DFT (PBE) run on ordered CuAl₀.₂₅Ga₀.₇₅O₂ [#164] finished: cell length a = 2.986 Å, unit-cell edge length c = 23.08 Å, ρ_calc = 5.764 g/cm³, average nearest-neighbour interatomic distance = 1.906 Å
DFT (PBE) run on SnGe [F-43m] finished: cell length a = 6.206 Å, ρ_calc = 5.318 g/cm³, average nearest-neighbour interatomic distance = 2.687 Å
DFT (PBE) run on H₄MnO₂BrCl [#8], +1.5% uniaxial strain along [010] finished: cell length a = 8.283 Å, unit cell dimension b = 8.953 Å, unit-cell edge length c = 3.852 Å, ρ_calc = 2.493 g/cm³, average nearest-neighbour interatomic distance = 1.415 Å, shortest O–neighbor distance in the first coordination shell = 0.991 Å
PBE+U run on Cu4FeAs2O10 [P-1] finished: cell length a = 5.285 Å, unit cell dimension b = 6.187 Å, unit-cell edge length c = 6.559 Å